Calculated properties

1. NH* adlayer on C49-TiSi2(021) (Si termination, a < c < b), 1.36 nm² cell: RPBE//rev-vdW-DF2 (remark: not checked against measurements; the surface itself rearranges) mean formation energy per adsorbate (14.7 per nm², against NH3(g) and H2(g)) 0.01 eV, mean formation energy per adsorbate (15.5 per nm², against NH3(g) and H2(g)) 0.06 eV
2. adsorbed CHC on the Si-terminated (112) surface of tetragonal MoSi2, 1.24 nm² cell: r2SCAN+rVV10//rev-vdW-DF2 (remark: not checked against measurements; the surface itself rearranges) mean formation energy per adsorbate (0.8 per nm², against CH4(g) and H2(g)) 2.64 eV, mean formation energy per adsorbate (2.4 per nm², against CH4(g) and H2(g)) 2.85 eV, mean formation energy per adsorbate (4.8 per nm², against CH4(g) and H2(g)) 3.23 eV, mean formation energy per adsorbate (5.6 per nm², against CH4(g) and H2(g)) 3.25 eV, mean formation energy per adsorbate (7.3 per nm², against CH4(g) and H2(g)) 3.36 eV, mean formation energy per adsorbate (8.1 per nm², against CH4(g) and H2(g)) 3.42 eV